Al2PSb (P-4m2, tetragonal), under uniaxial strain of -1% in the [100] direction
functional: GGA-PBEsol
K_0: 69 GPa